formula  space group  system  method  remark  result
densified amorphous SiO2 network  -  one CO2 molecule, at rest in the lowest-energy site of one cell, centered 2.53 Å from the nearest atom of the pristine glass, shortest contact C–O 2.66 Å  r2SCAN+rVV10  the glass is a bond-switching model  largest harmonic wavenumber of the guest species with the host immobilized 2420 cm^-1; 2nd highest harmonic frequency of the guest (host atoms fixed) 1360 cm^-1; harmonic vibrational frequency of the guest's 3rd highest mode with the glass atoms frozen 630 cm^-1; 4th highest harmonic frequency from the guest-only partial Hessian 620 cm^-1; 5th highest harmonic frequency from the guest-only partial Hessian 190 cm^-1; 6th highest harmonic frequency from the guest-only partial Hessian 180 cm^-1
dimerized Si(100)-(2×1) surface saturated with one H atom per dimer atom  -  reaction EtOH → OEt* + H* (by O-H scission, opening one of the surface's Si-Si bonds; EtOH = ethanol), cell footprint 1.18 nm², gas pressure set to 10 Pa  transition-state theory on rev-vdW-DF2//r2SCAN+rVV10  this method missed its lab check on sticking probabilities  activation energy of the reaction from the adsorbed state, from the local Arrhenius slope at 250 °C 1.04 eV; log10 of the rate constant from the adsorbed state in s⁻¹ at 250 °C 1.6; common logarithm of the rate coefficient for the reverse process (per second) at 250 °C -3.7; log10 of the reaction probability at 250 °C -11.9
clean monoclinic HfO2(-111) surface  -  O atom (bonded to C, and to Hf of the surface) of intact adsorbed acetic acid, surface coverage 0.76 nm⁻²  r2SCAN+rVV10  at best metastable, as a reacted form is lower  d(O–C) 1.33 Å; O–Hf bond length to the surface 2.10 Å; height relative to the topmost heavy atom of the surface before adsorption 0.6 Å
amorphous-phase InGaZnO4  -  O atom (bonded to 3 In and 1 Zn at 2.00 to 2.20 Å), melt-quench model no. 2, without defects  HSE06 on r2SCAN geometries  such values missed their lab check; a learned potential made the glass  ¹⁷O C_Q -1.71 MHz
nitrogen incorporated at one Si lattice site 5.1 Å beneath the PtSi(011) surface (Si-terminated)  -  shortest axis b, longest axis c, nitrogen relaxes out of the lattice site  r2SCAN+rVV10 on rescaled rev-vdW-DF2 geometries  the same calculation in rev-vdW-DF2 missed its lab check on pure metals; a whole plane shifted sideways, so it may depend on the slab's size  E_subst for N replacing Si, with μ(N) = E(NH3, gas) − (3/2)E(H2, gas) and μ(Si) = E(solid Si) per atom 3.47 eV
CoH(PF3)2 adsorbed on the Co/Si termination of CoSi(100)  -  -  r2SCAN+rVV10//rev-vdW-DF2  the same calculation in rev-vdW-DF2 missed its lab check; the slab's lower magnetic state isn't used  formation energy relative to Co(s), HF(g), PH3(g) and H2(g) -6.31 eV
cleavage of the Si–Si bond in the Si cluster model Si(SiH3)2(OH)-SiH3 by HF in water  -  3 extra explicit H2O, [etchant] = 1 M, associative pathway  ωB97M-V/C-PCM//B3LYP-D4  this method missed its lab check  Gibbs energy of activation at 25 °C taken as the largest increase from the reactants or any preceding minimum 105.5 kJ/mol; lg(k/s⁻¹) per bond from Eyring theory at 25 °C and c(etchant) = 1 mol/L -5.7
clean Pt(111) surface  -  one impact of a neutral 14.3 eV Xe atom, θi = 45° from the normal, impact parameters b1 = 1.40 Å and b2 = 1.12 Å (both top-layer Pt), Ts = 0 K, at F_max on the projectile  r²SCAN  not checked against measurements; one trajectory, not a mean  system potential energy measured from that of the unperturbed target and the free projectile 5.40 eV
adlayer of hfac on Ru(0001)  -  1.59 nm² cell, hfac: hexafluoroacetylacetonate  r2SCAN+rVV10//rev-vdW-DF2  not checked against measurements; a forced packing, past saturation  ⟨ΔEf⟩ per adsorbate at 3.8 nm⁻² vs. H2O(g), CH4(g), HF(g), H2(g) 9.50 eV; ⟨ΔEf⟩ per adsorbate at 4.4 nm⁻² vs. H2O(g), CH4(g), HF(g), H2(g) 10.12 eV
amorphous Al2O3 with 7.2 OH per nm²  -  I atom (in I3Si; bonded to Si; one of 3 alike) of reacted SiI4 (split into I3Si (on O) and I (with no bond to the surface)), coverage 0.90 per nm²  HSE06 ΔSCF on r2SCAN+rVV10 geometries  its lab check passed, but had no case like this; one small patch, and a learned potential made the glass; the surface is metastable, as it has a lower form; other products may be lower  I 3d5/2 binding energy (referenced to the vacuum level of the adsorbate-free surface, calibrated to one measured line) 625.36 eV
adsorbate layer of CH3O on NiSi2(111) with Si termination  -  simulation cell of 1.15 nm² in the surface plane  rev-vdW-DF2  the surface itself rearranges  φ (coverage 8.7 nm⁻²) 3.61 eV; mean Bader partial charge summed over each adsorbate, at 8.7 adsorbates per square nanometer -0.80 e; φ (coverage 9.5 nm⁻²) 3.32 eV; mean Bader partial charge summed over each adsorbate, at 9.5 adsorbates per square nanometer -0.80 e
Si3N4/GaN (polar faces)  -  N atom (bonded to 2 Si at 1.74 to 1.78 Å and 1 Ga at 1.83 Å; 3.0 Å from the defect's centre; 1.1 Å into the amorphous Si3N4 from the interface at the Ga face (0001) of GaN) at an N vacancy (charge +3; 1.4 Å into the GaN from the interface at the Ga face (0001) of GaN) in a stack  r2SCAN ΔSCF on HSE06 geometries  atoms' shifts narrowly missed their lab check; one small model of the interface; includes this model's interface dipole  ΔEB(N 1s) with respect to the mean EB inside the GaN without the defect 1.33 eV
bare W(110)  -  ordered monolayer of the carboxylic acid C3H6O2 (R-COOH → RCOO* + ½ H2, R = ethyl)  r2SCAN+rVV10 on rev-vdW-DF2 geometries  this kind of calculation missed its lab check; at one density or more, a carboxylate has bent over, and binds through its carbon too  surface coverage that minimizes the energy per molecule (out of 3.54, 4.04 and 4.72) 4.72 molecules/nm²
NiAl  Pm-3m  self-supporting film (orientation (111), thickness 1.07 nm), conduction along [1-21] at 300 K, ordered array of 7.1 chlorine adatoms per nm² on the upper face of 13 atomic layers ending in aluminum on both sides  RPBE on rescaled r2SCAN geometries  not checked against measurements  conductance per unit width in the ballistic limit (Fermi energy shifted by -0.2 eV) 10.6 G₀/nm; conductance per unit width in the ballistic limit (Fermi energy shifted by -0.1 eV) 9.15 G₀/nm; conductance per unit width in the ballistic limit (Fermi energy shifted by +0.1 eV) 10.2 G₀/nm; conductance per unit width in the ballistic limit (Fermi energy shifted by +0.2 eV) 9.70 G₀/nm
F-for-O substitution in amorphous In-Zn oxide with 5 In to every 1 Zn  -  fluoride-type F with bonds of 2.06 Å to Zn and of 2.23 and 2.39 Å to In, defect in the +1 state  r²SCAN  a learned potential made the glass  highest harmonic LVM wavenumber of the defect in a rigid host 314 cm^-1; net atomic charge of that F from Bader analysis -0.80 e
gaseous MnCp2  -  name: bis(cyclopentadienyl)manganese  ωB97M-V//ωB97X-D3(BJ)  not checked against measurements  E(neutral) − E(anion) at the anion's equilibrium geometry 0.48 eV
AlH3Cl(ads) → AlH3(ads) + Cl(ads) on Al-terminated RuAl(100)  -  -  harmonic transition-state theory on optB88-vdW//rev-vdW-DF2  the same calculation in rev-vdW-DF2 missed its lab check on barriers  log₁₀ of the forward rate constant kf (s⁻¹) at 200 °C 6.8; log₁₀ of the forward rate constant kf (s⁻¹) at 300 °C 7.9; log₁₀ of the forward rate constant kf (s⁻¹) at 400 °C 8.7; common logarithm of the rate constant of the back reaction in s⁻¹ per site, at 300 °C and unit coverages 9.6
amorphous Si3N4 with surface densities of 4.3 NH2 and 4.3 NH per nm²  -  tricarbonyl(2,3-dimethylbutadiene)ruthenium adsorbed on a full inhibitor layer of acetic acid (bound by AcOH + NH2* → C2H3O2* + NH3; 4.3 per nm²), less one molecule per cell,, cell footprint 1.16 nm², gas pressure set to 10 Pa  transition-state theory on HSE06-D3(BJ)//r2SCAN+rVV10  not checked against measurements; one patch of a glass that a learned potential made; the slab has a lower form; with estimated vibrations  log10 of the equilibrium site occupancy (fraction of sites) by the intact molecule at 250 °C, neglecting reactions -7.5
Pd_W in free-standing monolayer 2H-WS2  -  -  r2SCAN+rVV10  such values missed their lab check  charge-state transition level (+/0) referenced to the VBM 0.32 eV; charge-state transition level (+/0) under the CBM 1.66 eV; absolute (+1/0) transition level (vacuum level = 0) -5.64 eV; charge-state transition level (0/-) referenced to the VBM 1.43 eV; charge-state transition level (0/-) under the CBM 0.54 eV; absolute (0/-1) transition level (vacuum level = 0) -4.52 eV
CH3C(C)CH2 adsorbed on Si-terminated Mo5Si3(110)  -  -  rev-vdW-DF2  this method missed its lab check  formation energy relative to CH4(g) and H2(g) 3.34 eV
amorphous In-Ga-Zn oxide (In:Ga:Zn = 4:2:3)  -  O atom (bonded to 1 In and 2 Ga; 2.56 Å from the defect) at an O vacancy holding one H (charge -1; as H on metal; the missing O was bonded to 3 In; nearest metals In at 1.7 Å, In at 2.1 Å, In at 2.3 Å, Ga at 3.0 Å and Zn at 3.1 Å)  HSE06 on r2SCAN geometries  such values missed their lab check; a learned potential made the glass; it may ionize in a larger cell; metals trap two of the electrons, and in HSE06 such forms are almost never as stable as charge +1  ¹⁷O C_Q 4.83 MHz
nonpolar orthorhombic Pbcn Hf0.5Zr0.5O2 co-doped with 6.25% Ga on the cation sublattice and 3.12% F on the anion sublattice  -  fully relaxed Hf15Zr15Ga2O62F2 supercell, one special quasi-random structure  PBEsol  not checked against measurements  smallest pseudocubic lattice constant 4.931 Å; intermediate pseudocubic lattice constant 5.181 Å; largest pseudocubic lattice parameter 5.677 Å
adsorbed CH3C(CH)(CH3)NH2 on Mo(110)  -  -  rev-vdW-DF2  -  shortest adsorbate-to-substrate C–Mo bond distance 2.21 Å; shortest adsorbate-to-substrate H–Mo bond distance 1.96 Å; shortest adsorbate-to-substrate N–Mo bond distance 2.27 Å; d(C–H) in the adsorbate 1.17 Å; r(C–C) within the adsorbate 1.54 Å; d(C–N) in the adsorbate 1.52 Å
homogeneous gas-phase protolytic reaction between MoOCl4 and H2O2 producing MoO(OOH)Cl3 and HCl  -  -  PW6B95-D3(BJ)//ωB97X-D3(BJ)  the same calculation in ωB97M-V missed its lab check on transition metals' reaction enthalpies  ΔrH(298 K) -12.0 kJ/mol
the gas-phase reaction Hf(CH3O)(MeCp)2(CH3) + cyclo[CH2SiH2CH2SiH2] → Hf(CH2SiH2CH2SiH2CH3)(CH3O)(MeCp)2  -  second reactant: a molecular model of a carbosilane ring of two Si; surface modeled: a low-k organosilicate  transition-state theory with Eckart tunneling on ωB97M-V//ωB97X-D3(BJ)  not checked against measurements; another of the model's groups binds in the highest saddle, which may lie too low  log10 k_HPL at 100 °C (k in cm³/molecule/s) -42.1; log10 k_HPL at 200 °C (k in cm³/molecule/s) -36.8; log10 k_HPL at 300 °C (k in cm³/molecule/s) -33.4; log10 k_HPL at 400 °C (k in cm³/molecule/s) -30.9
gaseous ZnMe(SiCl3)  -  name: methyl(trichlorosilyl)zinc  binary-encounter-Bethe (BEB) theory on Hartree-Fock orbitals with an ωB97M-V threshold  not checked against measurements  electron-impact total ionization cross section (TICS) at 70 eV 17.4 Å²; electron-impact total ionization cross section (TICS) at 100 eV 16.8 Å²; electron-impact total ionization cross section (TICS) at 200 eV 13.3 Å²; electron-impact total ionization cross section (TICS) at 500 eV 7.94 Å²; electron-impact total ionization cross section (TICS) at 1000 eV 4.89 Å²
Ge-I  -  P_i migration, path: the lowest for long-range travel, charge +1  HSE06  a rival form or path lies close; the same calculation in r2SCAN missed its lab check  ΔVm (> 0 if the migration barrier rises under compression) -2.5 Å3; strain derivative of the migration barrier for biaxial strain in the (001) plane (tensile positive), minimum over orientations -23 meV/%; dE_m/dε for in-plane biaxial strain, (001) plane (ε > 0 in tension, max. over orientations) 70 meV/%; minimum strain derivative of the migration barrier over orientations, uniaxial stress along [110] (tensile strain positive) -58 meV/%; max. dE_m/dε over orientations (uniaxial stress ∥ [110], tensile ε > 0) 73 meV/%